First-principles data

Within PBEsol on r2SCAN geometries, interstitial Mo (Mo_{i}) diffusion in WSi2 (tungsten silicide) (space group I4/mmm) (remark: not checked against measurements; may not be converged with the cell's size) is found to have a solution energy at the highest saddle (against bulk Mo) of 9.44 eV. Interstitial W (W_{i}) diffusion in ZrB2 (zirconium boride) (space group P6/mmm) was studied in optB86b-vdW on r2SCAN geometries (remark: not checked against measurements; may not be converged with the cell's size; a lower path may be missing), where its solution energy at the highest saddle (against bulk W) equals 14.68 eV. Within r2SCAN, interstitial Ag (Ag_{i}) diffusion in Ta (space group Im-3m) (remark: not checked against measurements) is found to have a solution energy at the highest saddle (against bulk Ag) of 5.35 eV. Co migration by the interstitial mechanism in Ti (space group P63/mmc) was studied in optB86b-vdW on r2SCAN geometries (remark: not checked against measurements; a lower path may be missing), where its solution energy at the highest saddle (against bulk Co) equals 1.01 eV. Within r2SCAN, interstitial Ta (Ta_{i}) diffusion in MoSi2 (molybdenum silicide) (space group I4/mmm) (remark: not checked against measurements; may not be converged with the cell's size) is found to have a solution energy at the highest saddle (against bulk Ta) of 9.04 eV. Within PBEsol on r2SCAN geometries, interstitial Cu (Cu_{i}) diffusion in TiB2 (titanium boride) (space group P6/mmm) (remark: not checked against measurements; may not be converged with the cell's size) is found to have a solution energy at the highest saddle (against bulk Cu) of 8.98 eV.